compound; system; theory; remark; result
hydroxylated bixbyite In2O3(111) surface with 3.4 bridging OH groups per nm²; "Si atom (in C3H9Si; bonded to 3 C, and to O of the surface) of the adsorbed product of the step O-H* + SiMe3(NMe2) → O-SiMe3* + HNMe2, coverage 0.56 per nm²"; HSE06 ΔSCF on r²SCAN+rVV10 geometries; "not checked against measurements; the product may have lower forms"; Si 2p3/2 binding energy shift with respect to Si bound to one N and 3 C in gaseous (dimethylamino)trimethylsilane -0.98 eV
clean CoSi2(111) surface with Si–Co–Si trilayer termination; Si atom (bonded to 2 H and 2 N) of intact adsorbed SiH2(NHtBu)2, coverage 0.91 per nm²; RPBE ΔSCF on r²SCAN+rVV10 geometries; "not checked against measurements; at best metastable, as a reacted form is lower"; core-level Si 2p3/2 binding-energy shift (relative to Si bonded to 2 H and 2 N in gaseous SiH2(NHtBu)2, after adding the adsorbate-free surface's work function) -0.05 eV
adsorbate-free Ir(111); "Si atom (in SiH; bonded to H, and to 3 Ir of the surface) of reacted SiH2I2 (split into SiH (on Ir), H (on Ir) and 2 × I (on Ir)), coverage 0.98 per nm²"; r²SCAN ΔSCF on r²SCAN+rVV10 geometries; "not checked against measurements; other products may be lower"; "Si 2p3/2 CLS (reference: Si bonded to 2 H and 2 I in SiH2I2 gas, adsorbate-free surface WF added) -2.90 eV; ΔE_initial(Si 2p3/2) relative to Si bonded to 2 H and 2 I in SiH2I2(g), after adding the work function Φ of the adsorbate-free surface -0.02 eV; final-state (screening) part of the Si 2p3/2 shift (relative to Si bonded to 2 H and 2 I in gaseous SiH2I2, after adding the adsorbate-free surface's work function) -2.88 eV"
bare amorphous InGaZnO4; Si atom (bonded to 4 O, and to O of the surface) of intact adsorbed Si(OEt)4, coverage 0.86 per nm²; HSE06 ΔSCF on r²SCAN+rVV10 geometries; "not checked against measurements; one small patch, and a learned potential made the glass; at best metastable, as a reacted form is lower"; core-level Si 2p3/2 binding-energy shift (relative to Si bonded to 4 O in gaseous Si(OEt)4) 0.76 eV
Al2O3(0001) (α phase, fluorinated, bridging F: 15.3 nm⁻²); "Si atom (in SiH2; bonded to 2 H, and to F and Al of the surface) of reacted SiH2 (turned into FH2Si (with F from the slab, on Al)), coverage 0.73 per nm²"; PBEsol ΔSCF on r²SCAN+rVV10 geometries; "not checked against measurements; other products may be lower"; shift in Si 2p3/2 core ionisation energy relative to silicon attached to 2 H in SiH2 gas -1.89 eV
pristine NiAl(110); Si atom (bonded to 2 Cl, and to 2 Ni of the surface) of intact adsorbed SiH2Cl2, coverage 1.08 per nm²; r²SCAN ΔSCF on r²SCAN+rVV10 geometries; "not checked against measurements; partly dissociated, with a bond stretched by over 18%"; "Si 2p3/2 CLS (reference: Si bonded to 2 H and 2 Cl in SiH2Cl2 gas, adsorbate-free surface WF added) -2.57 eV; ΔE_initial(Si 2p3/2) relative to Si bonded to 2 H and 2 Cl in SiH2Cl2(g), after adding the work function Φ of the adsorbate-free surface 0.73 eV; final-state (screening) part of the Si 2p3/2 shift (relative to Si bonded to 2 H and 2 Cl in gaseous SiH2Cl2, after adding the adsorbate-free surface's work function) -3.30 eV"
hydroxylated α-cristobalite SiO2(101) (single silanols, 4.9 OH/nm²); "Si atom (in C4H12NSi; bonded to 2 H and N, and to O of the surface) of the adsorbed product of the step O-H* + SiH2(NHtBu)2 → O-SiH2(NHtBu)* + tBuNH2, coverage 0.61 per nm²"; PBEsol ΔSCF on r²SCAN+rVV10 geometries; "not checked against measurements; the product may have lower forms"; core-level Si 2p3/2 binding-energy shift (relative to Si bonded to 2 H and 2 N in gaseous SiH2(NHtBu)2) 1.06 eV
bare Mo(110); "Si atom (in SiH2; bonded to 2 H, and to 4 Mo of the surface) of the adsorbed product of the step SiH3* → SiH2* + H* (earlier: SiH4 dissociates at its bond to H), coverage 0.89 per nm²"; RPBE ΔSCF on r²SCAN+rVV10 geometries; "not checked against measurements; the product may have lower forms"; ΔE_B(Si 2p3/2) relative to Si bound to 4 H in SiH4(g), with the adsorbate-free work function φ added to the Fermi-referenced E_B -3.45 eV
am-HfO2 with a surface F concentration of 6.7 at./nm²; Si atom (bonded to N and 3 C) of intact adsorbed SiMe3(NMe2), coverage 0.84 per nm²; PBEsol ΔSCF on r²SCAN+rVV10 geometries; "not checked against measurements; one small patch, and a learned potential made the glass; the surface is metastable, as it has a lower form"; Si 2p3/2 binding energy shift with respect to Si bound to one N and 3 C in gaseous (dimethylamino)trimethylsilane 0.64 eV
amorphous Si3N4 with areal densities of 4.3 × 10¹⁴ NH2/cm² and 4.3 × 10¹⁴ NH/cm²; Si atom (bonded to 2 H and 2 Cl, and to N of the surface) of intact adsorbed SiH2Cl2, coverage 0.86 per nm²; PBEsol ΔSCF on r²SCAN+rVV10 geometries; "not checked against measurements; one small patch, and a learned potential made the glass; the surface is metastable, as it has a lower form"; binding-energy shift ΔE_B of the Si 2p3/2 level from that of Si bound to 2 H and 2 Cl in gaseous SiH2Cl2 -2.99 eV
pristine RuAl(110); Si atom (bonded to 4 Cl) of intact adsorbed SiCl4, coverage 1.00 per nm²; r²SCAN ΔSCF on r²SCAN+rVV10 geometries; "not checked against measurements; at best metastable, as a reacted form is lower"; "ΔE_B(Si 2p3/2) relative to Si bound to 4 Cl in SiCl4(g), with the adsorbate-free work function φ added to the Fermi-referenced E_B -1.98 eV; initial-state contribution to ΔCEBE(Si 2p3/2) w.r.t. Si bonded to 4 Cl in an isolated SiCl4 molecule, with the work function φ of the adsorbate-free slab added 0.83 eV; Si 2p3/2 binding-energy shift due to final-state effects, relative to silicon bonded to 4 chlorine atoms in gaseous SiCl4, after adding the work function of the surface without adsorbates -2.81 eV"
silicon (100) surface in the 2×1 reconstruction with one hydrogen atom bonded to each dimer atom; "Si atom (in Cl3Si; bonded to 3 Cl, and to Si of the surface) of the adsorbed product of the step Si-H* + SiCl4 → Si-SiCl3* + HCl, coverage 0.85 per nm²"; PBEsol ΔSCF on r²SCAN+rVV10 geometries; "not checked against measurements; the product may have lower forms"; shift in Si 2p3/2 core ionisation energy relative to silicon attached to 4 Cl in SiCl4 gas -3.13 eV
adsorbate-free Cu(111); "Si atom (in C2H6Si; bonded to 2 C, and to 3 Cu of the surface) of the adsorbed product of the step SiMe3* → SiMe2* + Me* (earlier: SiMe3(NMe2) dissociates at its bond to NMe2), coverage 1.14 per nm²"; PBEsol ΔSCF on r²SCAN+rVV10 geometries; "not checked against measurements; the product may have lower forms"; core-level Si 2p3/2 binding-energy shift (relative to Si bonded to N and 3 C in gaseous SiMe3(NMe2), after adding the adsorbate-free surface's work function) -1.57 eV
adsorbate-free Rh(111); "Si atom (in SiH; bonded to H, and to 3 Rh of the surface) of reacted SiH4 (split into SiH (on Rh) and 3 × H (on Rh)), coverage 1.01 per nm²"; PBEsol ΔSCF on r²SCAN+rVV10 geometries; "not checked against measurements; other products may be lower"; ΔE_B(Si 2p3/2) relative to Si bound to 4 H in SiH4(g), with the adsorbate-free work function φ added to the Fermi-referenced E_B -2.54 eV
pristine TiN(100); Si atom (bonded to 2 N and 2 C) of intact adsorbed SiMe2(NMe2)2, coverage 0.86 per nm²; r²SCAN ΔSCF on r²SCAN+rVV10 geometries; "not checked against measurements; the hole is probably overscreened in this small cell"; "core-level Si 2p3/2 binding-energy shift (relative to Si bonded to 2 N and 2 C in gaseous SiMe2(NMe2)2, after adding the adsorbate-free surface's work function) -0.06 eV; final-state (screening) part of the Si 2p3/2 shift (relative to Si bonded to 2 N and 2 C in gaseous SiMe2(NMe2)2, after adding the adsorbate-free surface's work function) -1.68 eV"
bare W(110); "Si atom (in C6H17N3Si; bonded to 3 N, and to 2 W of the surface) of reacted SiH(NMe2)3 (split into C6H18N3Si (on W) and H (on W)), coverage 0.88 per nm²"; PBEsol ΔSCF on r²SCAN+rVV10 geometries; "not checked against measurements; other products may be lower"; core-level Si 2p3/2 binding-energy shift (relative to Si bonded to H and 3 N in gaseous SiH(NMe2)3, after adding the adsorbate-free surface's work function) -0.03 eV